Calculated properties

Compound  Space group  Functional  Result
CePt4In  F-43m  r2SCAN  number of 5s electrons per indium atom in filled states 1.3; occupied In 5s band center relative to the Fermi level -5.48 eV; number of 5p electrons per indium atom in filled states 1.8; occupied In 5p band center relative to the Fermi level -3.78 eV
Ca2MnPd5Cu2  P4/mbm  r2SCAN  formation energy per atom -0.47 eV/atom
LaCr2P2  I4/mmm  r2SCAN  occupied P 3p band center relative to the Fermi level -3.88 eV
Na2ZnSi2S6  Cc  r2SCAN  theoretical electronic band gap 3.67 eV
A-site-ordered BaPrMn2O6  -  r²SCAN+U  stiffness coefficient c11 295 GPa; stiffness coefficient c12 119 GPa; stiffness coefficient c13 115 GPa; stiffness coefficient c33 301 GPa; stiffness coefficient c44 118 GPa; stiffness coefficient c66 120 GPa
Gd(NO3)3·6H2O  P-1  r²SCAN+rVV10  μ0M 0.28 T
La2NiIr4P3  P-4m2  r2SCAN  Ni spin moment magnitude (with SOC) 0.42 μ_B; total spin magnetization with SOC 0.49 μB per formula unit
SrPd6As4  P-6m2  r2SCAN  worst-axis ρ0λ 18.7 ×10⁻¹⁶ Ω m²